{"formula": "α-cristobalite SiO2(101) with 2.4 OSiMe3 and 2.4 OH per nm²", "case": "C atom (in a molecule with no bond to the surface; bonded to 2 C and N) of intact adsorbed aniline, coverage 0.61 per nm²", "xc": "r²SCAN ΔSCF on r²SCAN+rVV10 geometries", "remark": "its lab check passed, but had no case like this; one of several forms of this termination", "core-level C 1s binding energy (from the vacuum level of the adsorbate-free surface, calibrated to one measured line) [eV]": 290.38}
{"formula": "substitutional N at a site 1.5 Å below the W(100) surface", "case": "N relaxes off the site", "xc": "rev-vdW-DF2", "remark": "metastable, as a structure with a displaced host atom lies over 1 eV lower", "height of N above the clean surface's top atoms [Å]": 0.26, "displacement of N from the lattice site [Å]": 1.73, "distance from N to the nearest W [Å]": 2.06, "Bader charge of N [e]": -1.40, "largest displacement of a host atom [Å]": 0.51}